Simulation summary

[DFT-r2SCAN] Ta3Te4 (space group P63/m): ρ_ph(300 K) along the best-conducting direction (r2SCAN) = 95.20 μΩ·cm, resistivity ratio of the least conductive to the most conductive direction at the r2SCAN level = 15.62, phonon-limited resistivity at 77 K from the Ziman formula (r2SCAN) = 54.56 μΩ·cm, r2SCAN relative temperature coefficient of the electron-phonon resistivity, d(ln ρ)/dT, at room temperature = 0.343 % per K, r2SCAN Drude scattering time τ at room temperature = 4.9 fs, r2SCAN plasma frequency = 1.98 eV
[DFT-r2SCAN] Zn7Co16Zr6 (space group Fm-3m, no. 225): rigidity modulus = 75 GPa, Young's modulus E = 188 GPa
[DFT-r2SCAN] Y3Ni2Ge3 (space group Cmcm), (010) surface, no spin: surface formation energy = 1.00 J/m^2
[DFT-r2SCAN] ferroelectric perovskite cadmium titanate (space group Pna21, no. 33), (010) slab: valence band maximum below the vacuum level = 6.71 eV
[DFT-r2SCAN] WSi (space group P213, no. 198), (312) slab: surface formation energy = 2.60 J/m^2
[r²SCAN+rVV10] Cs2PSe5 (space group P-1, no. 2), (110) slab: surface formation energy = 0.20 J/m^2
[DFT-r2SCAN] Zr5Ni4Al (space group P4/m): rigidity modulus = 45 GPa, Young's modulus E = 122 GPa
[DFT-HSE06] natisite-type lithium titanium silicate: calculated E_g (direct) = 5.59 eV
[DFT-r2SCAN] Ag6VF12 (space group R-3), (21-31) surface: work function Φ = 6.29 eV
[DFT-r2SCAN] Zr10C9 (space group C2/c, no. 15): rigidity modulus = 157 GPa, Young's modulus E = 377 GPa
[DFT-HSE06] SnGe3O8 (space group P3221, no. 154), temperature: 300: HSE06 κ_ph(300 K) along the crystallographic c axis from the Peierls–Boltzmann equation = 4.27 W m⁻¹ K⁻¹
[r²SCAN+rVV10] GaZnPt2 (space group P4/mmm, no. 123), (111) slab: work function Φ = 4.99 eV
[r²SCAN+rVV10] AgYSb (space group F-43m, no. 216), (110) slab: work function Φ = 3.94 eV
[r²SCAN+rVV10] Sm4SrBaO8 (space group Pmc21, no. 26): heat of formation = -3.55 eV/atom
[DFT-HSE06] C40 chromium disilicide: maximum directional lattice thermal conductivity κ_lat at room temperature (BTE with HSE06 force constants) = 34.68 W m⁻¹ K⁻¹
[DFT-r2SCAN] NbTa2O7F (space group Cmmm, no. 65): calculated energy band gap = 2.28 eV